First-principles data

With rev-vdW-DF2, we obtain for Ge₂TeSe₆ in C2/m, monoclinic (on the lattice of Sn2TeSe6) a DOS within ~0.2 eV of EF of 0.221 states/eV per atom.
With HISS, we obtain for ErB2C in Pmma a DOS within ~0.2 eV of EF of 0.184 states/eV per atom, a spin polarization near EF of 2.82 % and a largest local magnetic moment (spin contribution) of 2.981 μB.
With r²SCAN+rVV10, we obtain for CuAl2Se4 in R-3m (remark: doubtful) a DOS within ~0.2 eV of EF of 0.333 states/eV per atom.
With DFT-PBEsol, we obtain for SrAuGe₂ in Cmcm, orthorhombic (+2% biaxial strain in the (001) plane, other dimensions held) a DOS within ~0.2 eV of EF of 0.388 states/eV per atom, an energy relative to the unstrained structure of 7.472 meV/atom and an average in-plane stress (tensile positive) of 2.621 GPa.